First-principles data

revPBE0+SOC predicts that Au3Br2ClTe6 (space group P1) (remark: doubtful: it includes the strain energy of another functional's geometry) has an energy of mixing from AuTe2Cl and AuTe2Br in the Cm structure of 0.791 meV/atom.